Simulation summary

An ordered monolayer of the thiol C12H26S (R-SH → RS* + H*, R = dodecyl, H* on a surface anion) on pristine α-Al2O3(0001) (1-molecule cell, 5.11 molecules/nm²) was studied in rev-vdW-DF2 (remark: this kind of calculation missed its lab check; such tilts were far too large), where its cant angle of the chains from the surface normal equals 31 °.
Within rev-vdW-DF2, an ordered monolayer of the silanetriol C11H24O3Si (O-H* + R-Si(OH)3 → O-Si(OH)2R* + H2O, R = undec-10-enyl) on α-cristobalite SiO2(101) slab with a single-silanol surface coverage of 4.9 per nm² (1-molecule cell, 2.45 molecules/nm²) (remark: this kind of calculation missed its lab check; such tilts were far too large; the silanes aren't cross-linked) is found to have a cant angle of the chains from the surface normal of 62 °.
Within rev-vdW-DF2, an ordered monolayer of the thiol C10H5F17S (R-SH → RS* + ½ H2, R = 1H,1H,2H,2H-perfluorodecyl) on clean Cu(111) single-crystal surface (1-molecule cell, 2.6 molecules/nm²) (remark: this kind of calculation missed its lab check; without the metal adatoms that real thiolates bind; such tilts were far too large) is found to have a cant angle of the chains from the surface normal of 39 °.
An ordered monolayer of the thiol C12H26S (R-SH → RS* + ½ H2, R = dodecyl) on clean Rh(111) single-crystal surface (1-molecule cell, 4.02 molecules/nm²) was studied in rev-vdW-DF2 (remark: this kind of calculation missed its lab check; such tilts were far too large), where its cant angle of the chains from the surface normal equals 46 °.
Within rev-vdW-DF2, an ordered monolayer of the thiol C6H5F9S (R-SH → RS* + ½ H2, R = 1H,1H,2H,2H-perfluorohexyl) on clean Mo(110) single-crystal surface (1-molecule cell, 2.38 molecules/nm²) (remark: this kind of calculation missed its lab check; such tilts were far too large) is found to have a cant angle of the chains from the surface normal of 66 °.
Within rev-vdW-DF2, an ordered monolayer of the phosphonic acid C11H25O3P (R-PO(OH)2 → RPO3H* + ½ H2, R = undecyl) on clean Co(0001) single-crystal surface (1-molecule cell, 3.17 molecules/nm²) (remark: this kind of calculation missed its lab check; such tilts were far too large) is found to have a cant angle of the chains from the surface normal of 57 °.
An ordered monolayer of the thiol C11H24S (R-SH → RS* + ½ H2, R = undecyl) on clean W(110) single-crystal surface (1-molecule cell, 4.72 molecules/nm²) was studied in rev-vdW-DF2 (remark: this kind of calculation missed its lab check; such tilts were far too large), where its cant angle of the chains from the surface normal equals 35 °.
Within rev-vdW-DF2, an ordered monolayer of the thiol C11H24S (R-SH → RS* + ½ H2, R = undecyl) on clean Ru(0001) single-crystal surface (1-molecule cell, 3.97 molecules/nm²) (remark: this kind of calculation missed its lab check; such tilts were far too large) is found to have a cant angle of the chains from the surface normal of 47 °.
Within rev-vdW-DF2, an ordered monolayer of the carboxylic acid C13H10O2 (R-COOH → RCOO* + H*, R = biphenyl-4-yl, H* on a surface anion) on pristine (111) face of Cu2O (1-molecule cell, 3.23 molecules/nm²) (remark: this kind of calculation missed its lab check; such tilts were far too large; a non-stoichiometric surface may be more stable; protons moved, so the layer isn't quite the equation's product; includes a rearrangement of the surface) is found to have a cant angle of the chains from the surface normal of 44 °.
Within rev-vdW-DF2, an ordered monolayer of the phosphonic acid C12H27O3P (R-PO(OH)2 → RPO3H* + ½ H2, R = dodecyl) on clean Ir(111) single-crystal surface (1-molecule cell, 5.24 molecules/nm²) (remark: this kind of calculation missed its lab check; such tilts were far too large) is found to have a cant angle of the chains from the surface normal of 7 °.
An ordered monolayer of the carboxylic acid C5H10O2 (R-COOH → RCOO* + H*, R = butyl, H* on a surface anion) on clean TiO2 anatase (101) (1-molecule cell, 2.58 molecules/nm²) was studied in rev-vdW-DF2 (remark: this kind of calculation missed its lab check; such tilts were far too large), where its cant angle of the chains from the surface normal equals 87 °.
An ordered monolayer of the carboxylic acid C5H10O2 (R-COOH → RCOO* + ½ H2, R = butyl) on pristine (100) face of TiN (1-molecule cell, 3.74 molecules/nm²) was studied in rev-vdW-DF2 (remark: this kind of calculation missed its lab check; such tilts were far too large), where its cant angle of the chains from the surface normal equals 57 °.
Within rev-vdW-DF2, an ordered monolayer of the phosphonic acid C4H11O3P (R-PO(OH)2 → RPO3H* + ½ H2, R = butyl) on bare Au(111) (4.58 molecules per nm², 1 per cell) (remark: this kind of calculation missed its lab check; such tilts were far too large; without the herringbone reconstruction) is found to have a cant angle of the chains from the surface normal of 42 °.
Within rev-vdW-DF2, an ordered monolayer of the thiol C6HF5S (R-SH → RS* + H*, R = pentafluorophenyl, H* on a surface anion) on bare monoclinic HfO2(-111) (2.29 molecules per nm², 1 per cell) (remark: this kind of calculation missed its lab check; such tilts were far too large) is found to have a cant angle of the chains from the surface normal of 52 °.
Within rev-vdW-DF2, an ordered monolayer of the sulfonic acid C8H18O3S (R-SO3H → RSO3* + H*, R = octyl, H* on a surface anion) on bare monoclinic WO3(001) (1.84 molecules per nm², 1 per cell) (remark: this kind of calculation missed its lab check; such tilts were far too large; protons moved, so the layer isn't quite the equation's product) is found to have a cant angle of the chains from the surface normal of 65 °.